{"compound": "amorphous SiO2 with 4.1 OH/nm²", "system": "dimethylbis(methylcyclopentadienyl)hafnium adsorbed on a full inhibitor layer of bis(dimethylamino)dimethylsilane (bound by SiMe2(NMe2)2 + H* → SiC4H12N* + C2H7N; 2.1 per nm²), 1.45 nm² supercell", "method": "r2SCAN+rVV10", "remark": "one patch of a glass that a learned potential made; the slab has a lower form", "shortest distance from the molecule's C to an inhibitor's H [Å]": 2.47, "height of the precursor's Hf above the undisturbed layer's top heavy atom [Å]": 1.7, "net Bader charge of the adsorbed molecule [e]": 0.00}
{"compound": "bare W(110)", "system": "N atom (bonded to H, N and C, and to W of the surface) of intact adsorbed 1,2,4-triazole, coverage 0.88 per nm²", "method": "r2SCAN ΔSCF on r2SCAN+rVV10 geometries", "remark": "its lab check passed, but had no case like this", "core-level N 1s binding energy (from the Fermi level, calibrated to one measured line) [eV]": 400.52}
{"compound": "the reaction C2H2* → 2 CH* on Si-terminated CoSi2(111)", "method": "optB88-vdW//rev-vdW-DF2", "remark": "the same calculation in rev-vdW-DF2 missed its lab check; the saddle has no imaginary mode on a rigid slab", "activation barrier from the adsorbed reactant [eV]": 2.03, "energy of the transition state relative to the gas-phase reactant [eV]": -0.37}
{"compound": "gas-phase dissociative electron attachment e⁻ + Ta(NMe2)3 → Ta(NMe2)2⁻ + NMe2", "method": "B2GP-PLYP-D3(BJ)//ωB97X-D3(BJ)", "remark": "not checked against measurements; spin-contaminated", "thermochemical threshold energy at 0 K [eV]": 3.91}
{"compound": "reaction Hf(N(CH3)2)2(NH3)* → Hf(N(CH3)2)(NH3)* + N(CH3)2* on Hf/N-terminated HfN(100)", "method": "rev-vdW-DF2", "remark": "this method puts whole depositions too far uphill; the program warned about an electronic state", "reaction energy (each species adsorbed separately) [eV]": 1.14}
{"compound": "gaseous tetrakis(dimethylamino)germane (Ge(NMe2)4)", "system": "N atom (bonded to 2 C and Ge; one of 4 alike), isolated molecule", "method": "r2SCAN+rVV10", "bond length N-C [Å]": 1.45, "bond length N-Ge [Å]": 1.84}
{"compound": "gaseous [BF3]2", "method": "PBE0-D3(BJ)", "B-F distance (centre to ligand) [Å]": 1.309, "intrinsic atomic orbital charge on the central B [e]": 1.06, "Bader charge on the central B [e]": 2.48, "distance between the two central atoms [Å]": 3.460}
{"compound": "amorphous In-Ga-Zn-O (In:Ga:Zn = 2:1:2)", "system": "O atom (bonded to 3 In and 1 Zn; 3.25 Å from the defect) at interstitial H (charge +1; as a hydroxyl; nearest metals In at 2.6 Å, In at 2.7 Å, Zn at 2.7 Å, Zn at 2.8 Å and Zn at 3.0 Å)", "method": "r2SCAN meta-GGA", "remark": "not checked against measurements; a learned potential made the glass; without the cell's charged background, about 0.2 eV higher per unit of positive charge; with the core hole its sign may differ", "initial-state O 1s binding-energy shift (relative to its element's mean in the defect-free film) [eV]": 0.00, "initial-state O 1s binding-energy shift (relative to the same atom without the defect) [eV]": 0.08}
{"compound": "Ti-doped polar orthorhombic Hf0.5Zr0.5O2 (Pca2₁) with Ti on 6.25% of cation sites", "system": "polar-phase (111) in-plane lattice, ε∥ = -1%, this phase in its lowest-energy epitaxial orientation, single quasirandom Hf15Zr15Ti2O64 supercell", "method": "DFT-LDA", "remark": "not checked against measurements", "shortest edge of the pseudocubic cell [Å]": 4.957, "middle edge of the pseudocubic cell [Å]": 4.980, "longest edge of the pseudocubic cell [Å]": 5.163}
{"compound": "indium arsenide", "space_group": "F-43m, #216", "system": "slip by 1/2[1-10] on (111), shuffle set, 2% biaxial tensile strain in the slip plane", "method": "PBEsol on r2SCAN geometries", "remark": "not checked against measurements", "unstable stacking fault energy (also relaxed sideways) [mJ/m²]": 703}
{"compound": "pair of neutral O and Tc atoms in vacuum", "system": "lowest electronic state found, relative to the separated-atom limit", "method": "scalar-relativistic ωB97M-V", "remark": "not checked against measurements", "interaction energy (0.15 Å apart) [eV]": 11253.0, "interaction energy (0.2 Å apart) [eV]": 6601.7, "interaction energy (0.25 Å apart) [eV]": 4136.5, "interaction energy (0.3 Å apart) [eV]": 2697.9, "interaction energy (0.35 Å apart) [eV]": 1830.7, "interaction energy (0.4 Å apart) [eV]": 1290.0}
{"compound": "gas-phase reaction [InCl2(SMe)]2 → 2 InCl2(SMe)", "method": "a collision-limit estimate on ωB97M(2)//PBE0-D3(BJ)", "remark": "not checked against measurements", "log10 of an upper bound on the high-pressure rate constant in s⁻¹ (200 °C)": 0.6, "log10 of an upper bound on the high-pressure rate constant in s⁻¹ (300 °C)": 4.0, "log10 of an upper bound on the high-pressure rate constant in s⁻¹ (400 °C)": 6.4}
{"compound": "gas-phase dissociative ionization e⁻ + GeMe2Cl2 → GeMe2Cl + Cl⁺ + 2 e⁻", "method": "B2GP-PLYP-D3(BJ)//ωB97X-D3(BJ)", "remark": "not checked against measurements", "thermochemical threshold energy at 0 K [eV]": 17.15}
{"compound": "dissociation of an isolated ICl3 molecule into ICl2 and Cl⁻ upon capture of a free electron", "method": "ωB97M-V//ωB97X-D3(BJ)", "remark": "not checked against measurements", "thermochemical threshold energy at 0 K [eV]": -2.01}
{"compound": "monoclinic HfO2, space group P21/c, doped with cobalt (6.25% of cation sites) and containing 3.12% compensating oxygen vacancies", "system": "0 GPa, Hf30Co2O62 quasirandom supercell, single configuration", "method": "r2SCAN+rVV10", "remark": "not checked against measurements", "computed band gap (counting any defect levels) [eV]": 2.14}
{"compound": "gas-phase oxidative addition Ru(PhEt) + H2 → RuH2(PhEt)", "system": "PhEt: ethylbenzene", "method": "ωB97X-D3(BJ) (ωB97X-V for some structures)", "transition-state entropy at 298 K and 1 bar (relative to the separated reactants, triplet path, step 2 of 2) [J/(mol K)]": -104.0, "zero-point contribution to the transition-state enthalpy (relative to the separated reactants, triplet path, step 2 of 2) [kJ/mol]": 7.7}
{"compound": "gallium zinc oxide (amorphous, 1 Ga per 5 Zn)", "system": "O atom (bonded to 1 Ga and 2 Zn; to 4 Zn without the defect; 2.65 Å from the defect) at an O vacancy holding two H (charge 0; as two H on metals; the missing O was bonded to 2 Ga and 1 Zn; nearest metals Ga at 1.7 Å, Zn at 1.9 Å, Ga at 2.9 Å, Zn at 3.4 Å and Zn at 3.6 Å)", "method": "HSE06 on r2SCAN geometries", "remark": "such values missed their lab check; a learned potential made the glass; includes a lasting rearrangement of the glass", "quadrupole coupling C_Q of ¹⁷O [MHz]": 4.60}
{"compound": "Σ65 (810)[001] symmetric tilt grain boundary in fcc Al", "method": "RPBE", "remark": "not checked against measurements", "work of separation [J/m²]": 1.36}
{"compound": "gallium zinc oxide (amorphous, 1 Ga per 1 Zn)", "system": "Ga atom (bonded to 4 O at 1.83 to 1.87 Å) (the lower in coupling of 2 such), defect-free, melt-quenched sample 2", "method": "r2SCAN with semicore states", "remark": "such values missed their lab check; a learned potential made the glass", "quadrupole coupling C_Q of ⁷¹Ga [MHz]": -14.6}
{"compound": "tetragonal (P42/nmc) ZrO2 with Mg on 3.12% of the cation sites and compensating vacancies on 1.56% of the O sites", "system": "clamped to the polar phase's (001) plane at -2% biaxial strain, in its own lowest orientation, one quasi-random Zr31MgO63 cell", "method": "HSE06 on r2SCAN+rVV10 geometries", "remark": "not checked against measurements", "highest filled level relative to the polar Pca21 film's (aligned at the anions) [eV]": -0.05, "lowest empty level relative to the polar Pca21 film's (aligned at the anions) [eV]": 0.32}
{"compound": "the aqueous equilibrium [Ru(C3H4N2)(H2O)5]²⁺ ⇌ [Ru(C3H4N2)(OH)(H2O)4]⁺ + H⁺", "system": "ligand, in any protonation state: imidazole", "method": "ωB97M-V/C-PCM//B3LYP-D4 with no outer waters and a literature proton hydration energy", "remark": "the same calculation in ωB97M-V/SMD missed its lab check", "pKa at 25 °C": 8.6}
{"compound": "a shorted capacitor of polar (Pca21) ZrO2 (111) between W(111) electrodes", "system": "6 cation planes thick, bcc W strained to fit the film, abrupt single-domain model, polarization counted from cubic fluorite", "method": "RPBE on r2SCAN+rVV10 geometries", "remark": "not checked against measurements; the electrode is strained by up to 7.2%", "out-of-plane electric field in the film (negative if it opposes the polarization) [MV/cm]": 1.1}
{"compound": "Ni_2 cluster on hydroxylated α-Al2O3(0001) with 15.3 bridging OH groups per nm²", "system": "without surface reaction", "method": "DFT (PBEsol)", "remark": "the same calculation in r2SCAN+rVV10 missed its lab check; may include a change of the surface itself", "energy of the heaped or upright form less the flat-lying form [eV]": -0.45}
{"compound": "HF* on F-precovered Mo(321), 10.8 F nm⁻²", "system": "surface cell area 1.11 nm²", "method": "rev-vdW-DF2", "net Bader charge on the adsorbate [e]": -0.01, "work function change on adsorption [eV]": -0.06, "highest harmonic wavenumber of the adsorbate [cm-1]": 3738}